{"formula": "CH₂CH₂I on Ru(0001) with 4.9 preadsorbed C₂H₅ per nm²", "case": "simulation cell of 1.02 nm² in the surface plane", "xc": "rev-vdW-DF2", "remark": "an adsorbed state may be short-lived; the layer has a lower arrangement that the search missed; the search may have missed a lower arrangement of the layer", "shortest C–Ru bond length between adsorbate and surface [angstrom]": 2.21, "shortest H–Ru bond length between adsorbate and surface [angstrom]": 1.94, "shortest I–Ru bond length between adsorbate and surface [angstrom]": 2.69, "longest C–H bond in the adsorbed species [angstrom]": 1.15, "d_C–C of the adsorbed species [angstrom]": 1.50, "C-I bond length of the adsorbed species [angstrom]": 2.25}